{"formula": "AuPd", "sg": "P-6m2", "xc": "DFT-r2SCAN", "ρ_calc [g/cm^3]": 15.51, "decomposition energy ΔE_d (compound minus competing phases) [meV per atom]": 63, "energy of cohesion [eV atom⁻¹]": 3.81, "D(E_F) [per eV per atom]": 0.57}
{"formula": "O8SrV2Zr", "sg": "I-4", "xc": "DFT-r2SCAN", "atomic volume [Å³ per atom]": 12}
{"formula": "Br4NNbPb", "sg": "C2", "xc": "r²SCAN+rVV10, averaged at 300 K", "direction-averaged hole mass [m0]": 0.49}
{"formula": "CALYO", "sg": "I4mm", "xc": "r²SCAN, averaged at 300 K", "direction-averaged hole mass [m0]": 1.21}
{"formula": "inverse perovskite strontium lithium hydride", "sg": "Pm-3m", "expt.": "density 2.877 g/cm³ (perovskite, X-ray powder diffraction)", "xc": "DFT-PBEsol", "ρ_calc [g/cm^3]": 3.07}
{"formula": "Rb5TaCu2P4", "sg": "P21/c", "xc": "DFT-r2SCAN", "formation energy from the elements [eV atom⁻¹]": -0.5}
{"formula": "CrHf2MgN4", "sg": "I-4m2", "xc": "DFT-PBEsol", "PBEsol (∂P/∂T)_V at 300 K [MPa/K]": 5.12}
{"formula": "Cs3Pd2Ge2Br", "sg": "Cmcm", "xc": "r²SCAN+rVV10", "formation energy from the elements [eV atom⁻¹]": -0.7}
{"formula": "BMg2N3Zn", "sg": "P63/mmc", "xc": "DFT-HSE06", "calculated electronic band gap [eV]": 2.1}
{"formula": "rock-salt scandium arsenide", "sg": "Fm-3m", "xc": "a learned potential, quasi-harmonic to first order, on a structure that the potential relaxed and DFT didn't", "thermal expansion coefficient along the c axis at 300 K from a machine-learned potential [10⁻⁶/K]": 9.1}
{"formula": "defect stannite zinc indium selenide", "sg": "I-42m", "xc": "r²SCAN+rVV10", "magnetization M [μB/atom]": 0.0}
{"formula": "Sr2(C2HO4)2(C2O4)·2H2O", "sg": "P21/c", "xc": "DFT-HSE06", "calculated smallest direct band-gap energy E_g,dir [eV]": 4.76}